DFT results

formula	space group	method	remark	formation energy per atom [eV atom⁻¹]
C10H7Sb3	P-1, No. 2	MS0	doubtful: it includes the strain energy of another functional's geometry	0.34